Computed values

Formula, Symmetry, Case, Functional, Result, experimental value
monoclinic AgGe₃S₈F₄₈, C2/m, -, DFT-HSE06, calculated band gap 1.8 eV, -
monoclinic AgGaSeS, Cc, (11-1) slab, r2SCAN+rVV10, surface energy γ 0.5 J/m2, -
LiLa4AuO8, Cmmm, neutral La vacancy, DFT-r2SCAN, change in total cell magnetization due to one vacancy 1 μB, -
hexagonal Na₂SnSi₃O₉, P6₃/m, -, DFT-HSE06, calculated direct gap Eg^dir 5.94 eV; calculated Eg^SOC 5.62 eV; theoretical density 3.43 g/cc; energy above the lowest-energy combination of other phases 11 meV per atom, -
orthorhombic TaV, Cmmm, (010) slab, DFT-r2SCAN, surface energy γ 2.4 J/m2, -
hexagonal Zr₅Sn₃Si, P6₃/mcm, (10-10) slab, RPBE, RPBE-calculated hydrogen adsorption energy ΔE_H* -0.73 eV; RPBE-calculated oxygen adsorption energy ΔE_O* -2.18 eV; ΔE_H* − ΔE_O* (RPBE) 1.45 eV, -
hexagonal Ca₂MgAg₃, P6₃/mmc, -, DFT-r2SCAN, theoretical density 5.20 g/cc; energy above the lowest-energy combination of other phases 26 meV per atom; cohesion energy 2.66 eV per atom; electronic DOS g(EF) 0.59 per eV per atom, -
monoclinic Na₆Ca₃U₂O₁₂, C2, -, DFT-HSE06, calculated band gap 3.8 eV, -
cubic Ti₂VPd, Fm-3m, (110) slab, DFT-r2SCAN, work function 4.3 eV, -
tetragonal LiSc₂Rh₃, P4/mmm, -, DFT-r2SCAN, average volume per atom 15 Å^3/atom, -
tetragonal MgBe₈Cd₇Si₁₆As₃₂, I-4, (110) slab, DFT-r2SCAN, surface energy γ 0.8 J/m2, -
tetragonal KGa₃Ge, I4mm, (110) slab, r2SCAN+rVV10, work function 3.5 eV, -
rhombohedral Ba₃As₂O₆, R-3m, -, DFT-r2SCAN, theoretical density 5.45 g/cc; cohesion energy 5.06 eV per atom, -
cubic TiC, -, (100) slab, DFT-PBEsol, work function 4.6 eV, work function 3.8 eV ((100) face)
orthorhombic Sc₂H₃As₃O₉, Pnma, -, DFT-r2SCAN, theoretical density 3.52 g/cc; energy above the lowest-energy combination of other phases 243 meV per atom; cohesion energy 4.63 eV per atom, -
A15 Ta3Au, Pm-3n, interstitial He, DFT-r2SCAN, binding energy Eb of one inserted He atom -3.22 eV; volume change on inserting one He atom 5.5 Å3, -